Simulation summary

We ran optB88-vdW//r²SCAN+rVV10 on the reaction Mo(MeCp)(CO)2(NO) → Mo(MeCp)(CO)(NO)* + CO (Mo(MeCp)(CO)2(NO) = dicarbonyl(methylcyclopentadienyl)(nitrosyl)molybdenum) on a-Al$_{2}$O$_{3}$ (7.2 OH/nm²) (1.11 nm² periodic slab model) (remark: r2SCAN+rVV10 missed its lab check on barriers; one patch of a glass that a learned potential made; the slab has a lower form) and found that its activation barrier (from the adsorbed state) is 1.26 eV and its transition-state energy (relative to the separated reactants) is 0.03 eV. We ran optB88-vdW//rev-vdW-DF2 on the reaction AlH$_{2}$F(a) → AlHF(a) + H(a) on Al-terminated γ-TiAl(110) (remark: this method puts whole depositions too far uphill; a bond is so stretched that an adsorbate may be little more than its pieces) and found that its reaction energy (each species adsorbed separately) is -0.36 eV.